DFT-PBE run on D019 WCo3 (P63/mmc), (0001) surface, 6.1 Å film finished: density of states within about 0.2 eV of the Fermi level = 0.990 states/eV per atom, spin polarisation near the Fermi level = -55.61 %, largest spin moment on one atom = 0.793 μB
DFT-PBE run on MnNiAl2 (P4/mmm) finished: density of states within about 0.2 eV of the Fermi level = 0.420 states/eV per atom, mean Fermi velocity = 4.735 10⁵ m/s, spin polarisation near the Fermi level = -29.06 %, largest spin moment on one atom = 1.956 μB
DFT-PBEsol run on WMo4 (#69) finished: density of states within about 0.2 eV of the Fermi level = 0.594 states/eV per atom
vdW-DF-C09 run on SrAg2Si2 (#139), (100)-oriented surface, 8.8 Å slab (remark: doubtful) finished: density of states within about 0.2 eV of the Fermi level = 0.403 states/eV per atom
DFT-PBEsol run on WMoO5 (#38), (010)-oriented surface, 7.5 Å slab (remark: doubtful) finished: density of states within about 0.2 eV of the Fermi level = 0.323 states/eV per atom
DFT (LDA) run on TiMo (#65) finished: density of states within about 0.2 eV of the Fermi level = 1.217 states/eV per atom, mean Fermi velocity = 4.425 10⁵ m/s
DFT-PBEsol run on FeB-type YPt, (010)-oriented surface, 9.0 Å slab finished: density of states within about 0.2 eV of the Fermi level = 0.598 states/eV per atom
optB86b-vdW run on Al2Cu, (001)-oriented film, slab thickness ca. 13 Å, Miller indices {111} in the underlying cubic lattice, Ni substitution at the outermost Cu positions finished: density of states within about 0.2 eV of the Fermi level = 0.426 states/eV per atom
DFT (r2SCAN) run on CsCl-type SiRu (#221), (110)-oriented surface, 8.2 Å slab finished: density of states within about 0.2 eV of the Fermi level = 0.380 states/eV per atom
DFT (LDA) run on WGeSi, (100) film, about 8 Å thick finished: density of states within about 0.2 eV of the Fermi level = 0.538 states/eV per atom
WC run on orthorhombic NiSi (#62) finished: density of states within about 0.2 eV of the Fermi level = 0.244 states/eV per atom
optB88-vdW run on VPtSe2Te2 (Cm) finished: density of states within about 0.2 eV of the Fermi level = 0.475 states/eV per atom, spin polarisation near the Fermi level = 37.29 %, largest spin moment on one atom = 1.015 μB
vdW-DF run on OsRuB4 (#25) finished: density of states within about 0.2 eV of the Fermi level = 0.211 states/eV per atom
DFT-PBE run on hexagonal MnNiGe, (11-20)-oriented surface, 6.1 Å slab finished: density of states within about 0.2 eV of the Fermi level = 0.840 states/eV per atom, spin polarisation near the Fermi level = -17.01 %, largest spin moment on one atom = 3.199 μB
RPBE run on YFeNiSi2 (#119), (100)-oriented surface, 3.8 Å slab (remark: doubtful) finished: density of states within about 0.2 eV of the Fermi level = 0.859 states/eV per atom
DFT-PBE run on ZrSn2 (#70), (010)-oriented surface, 9.7 Å slab finished: density of states within about 0.2 eV of the Fermi level = 0.609 states/eV per atom
DFT (LDA) run on TiSi (#65), (100)-oriented surface, 9.1 Å slab finished: density of states within about 0.2 eV of the Fermi level = 0.845 states/eV per atom
DFT-PBE run on Ti (#191), (0001)-oriented surface, 6.5 Å slab finished: density of states within about 0.2 eV of the Fermi level = 1.354 states/eV per atom
DFT (r2SCAN) run on dhcp Co, (0001)-oriented surface, 9.9 Å slab finished: density of states within about 0.2 eV of the Fermi level = 0.779 states/eV per atom, spin polarisation near the Fermi level = -68.81 %, largest spin moment on one atom = 1.899 μB
DFT (LDA) run on AsNbS4 (Cm), sheet, 1 layer (remark: doubtful) finished: density of states within about 0.2 eV of the Fermi level = 0.143 states/eV per atom
DFT (LDA) run on WMoSi4 (#12), (100)-oriented surface, 15.6 Å slab finished: density of states within about 0.2 eV of the Fermi level = 0.309 states/eV per atom
DFT-PBE run on Ti2IrNiGe2 (#31), (100)-oriented surface, 7.7 Å slab finished: density of states within about 0.2 eV of the Fermi level = 0.858 states/eV per atom
DFT (LDA) run on NbMoS4 (#12), two-dimensional (2D) nanosheet, thickness 1 layer finished: density of states within about 0.2 eV of the Fermi level = 0.510 states/eV per atom
DFT (LDA) run on Au2AgSn (#63), (001)-oriented surface, 9.9 Å slab (remark: doubtful) finished: density of states within about 0.2 eV of the Fermi level = 0.339 states/eV per atom